Calculated properties

| Compound | Space group | Theory | Result |
|---|---|---|---|
| HgAl2SnBr4 | C2/m | r2SCAN meta-GGA | density of electronic states g(E) within roughly 0.4 eV on either side of the Fermi level 0.155 states/eV per atom |
| Sn3Ge2CPb2 | R3m | DFT (PBEsol) | density of electronic states g(E) within roughly 0.4 eV on either side of the Fermi level 0.261 states/eV per atom; G_VRH 19.45 GPa; E_Hill 50.94 GPa; elastic stiffness coefficient c11 71.40 GPa; elastic stiffness coefficient c12 32.66 GPa; elastic stiffness coefficient c13 26.70 GPa |
| Se₆TaTe₂Ti₃ | P2/m | rVV10 | density of electronic states g(E) within roughly 0.4 eV on either side of the Fermi level 0.514 states/eV per atom; G_VRH 23.59 GPa; E_Hill 58.37 GPa; Poisson's ratio νH in the Hill approximation 0.237 |
| MoS₂SeTeZr | P1 | HSE06+D3(BJ) | density of electronic states g(E) within roughly 0.4 eV on either side of the Fermi level 0.379 states/eV per atom |